Crystal & Symmetry & System & Method & Result \\
\hline
MgSnPSb & I212121 & - & DFT (r2SCAN) & mean electron mass 0.12 electron masses \\
monoclinic aluminum niobium oxide (AlNbO$_4$) & C2/c, monoclinic & - & DFT (PBEsol) & hole mass (harmonic mean over directions) 1.011 m_e; shear modulus (Hill average) 56.47 GPa; Young's modulus (Hill average) 156.9 GPa; Poisson's ratio (Hill average) 0.389; longitudinal speed of sound in a polycrystal 7.655 km/s \\
tetragonal ordered Hf$_{0.75}$Ti$_{0.25}$C & P4/mmm, tetragonal & - & DFT (PBEsol) & volume 12 Å³ per atom \\
MgSbSe2I & C2/m & +1.6% uniaxial strain along [100], other dimensions held & DFT (r2SCAN) & lowest optical phonon at the zone centre (negative if imaginary) 37.68 cm⁻¹; mean electronic relative permittivity 7.581; long-wavelength refractive index (mean over directions) 2.753 \\
orthorhombic barium gallium silicide (BaGaSi) & Pmmm, orthorhombic & - & hybrid DFT (HSE06) & energy of formation -0.5 eV per atom \\
tetragonal intermetallic LaSc$_2$Ga$_3$ & P4/mmm, tetragonal & -0.8% biaxial strain in the (001) plane & r²SCAN+D3(BJ)-ATM & density of states within about 0.2 eV of the Fermi level 0.443 states/eV per atom; energy relative to the unstrained cell 0.868 meV/atom; mean in-plane stress, positive in tension -0.877 GPa \\
monoclinic francium sodium chloride (Fr$_2$Na$_3$Cl$_5$) & C2/m, monoclinic & - & DFT (PBEsol) & lowest optical phonon at the zone centre (negative if imaginary) 37.36 cm⁻¹ \\
tetragonal Ge2 La1 Pt1 Sn1 & I4mm, tetragonal & - & DFT (PBEsol) & energy of formation -0.7 eV per atom \\